Computed values

VCoRuPt [Pmmm] by r²SCAN → elastic constant (C11) 314 GPa, elastic constant (C12) 170 GPa, elastic constant (C13) 164 GPa, elastic constant (C22) 321 GPa, elastic constant (C23) 152 GPa, elastic constant (C33) 350 GPa
BaAsS<sub>3</sub> [P2<sub>1</sub>/c] by r2SCAN+rVV10 → elastic constant (C11) 39.5 GPa, elastic constant (C12) 20.8 GPa, elastic constant (C13) 24.1 GPa, elastic constant (C22) 34.3 GPa, elastic constant (C23) 24.8 GPa, elastic constant (C33) 48.5 GPa
Sr<sub>2</sub>Pd<sub>6</sub>Si [R-3m] by r²SCAN → elastic constant (C11) 154 GPa, elastic constant (C12) 73.6 GPa, elastic constant (C13) 93.9 GPa, elastic constant (C33) 134 GPa, elastic constant (C44) 30.2 GPa, elastic constant (C14) 0.1 GPa
rhombohedral chromium(III) sulfide [R-3] by r²SCAN → elastic constant (C11) 150 GPa, elastic constant (C12) 37.8 GPa, elastic constant (C13) 41.6 GPa, elastic constant (C33) 121 GPa, elastic constant (C44) 63.0 GPa, elastic constant (C14) -2.3 GPa
chromium(III) telluride [P-31c] by r²SCAN → elastic constant (C11) 88.6 GPa, elastic constant (C12) 26.2 GPa, elastic constant (C13) 28.9 GPa, elastic constant (C33) 61.0 GPa, elastic constant (C44) 32.7 GPa, elastic constant (C15) 4.0 GPa
YIrAl4Ge2 [R-3m] by r²SCAN → elastic constant (C11) 175 GPa, elastic constant (C12) 75.2 GPa, elastic constant (C13) 54.6 GPa, elastic constant (C33) 177 GPa, elastic constant (C44) 59.7 GPa, elastic constant (C14) 11.9 GPa
Ca<sub>2</sub>MgAs<sub>2</sub> [Cmc2<sub>1</sub>] by r2SCAN+rVV10 → elastic constant (C44) 30.0 GPa, elastic constant (C55) 41.4 GPa, elastic constant (C66) 39.8 GPa
Sc6AsTe3Se2 [C2/m] by r²SCAN → elastic constant (C11) 129 GPa, elastic constant (C12) 43.7 GPa, elastic constant (C13) 52.1 GPa, elastic constant (C22) 127 GPa, elastic constant (C23) 52.8 GPa, elastic constant (C33) 126 GPa
Ba2MgFe2B2P4O18 [P1] by r2SCAN+U → elastic constant (C44) 62.3 GPa, elastic constant (C55) 57.2 GPa, elastic constant (C66) 44.7 GPa, elastic constant (C14) -4.5 GPa, elastic constant (C15) -5.7 GPa, elastic constant (C16) 8.7 GPa
Au2InAsSe4 [P1] by r2SCAN+rVV10 → elastic constant (C44) 17.0 GPa, elastic constant (C55) 15.2 GPa, elastic constant (C66) 20.1 GPa, elastic constant (C14) -3.2 GPa, elastic constant (C15) -3.8 GPa, elastic constant (C16) -4.3 GPa
AgAlSn [P21/m] by r²SCAN → elastic constant (C46) -0.2 GPa
NdC6N9 [Cmcm] by r²SCAN → elastic constant (C44) 6.5 GPa, elastic constant (C55) 20.7 GPa, elastic constant (C66) 16.5 GPa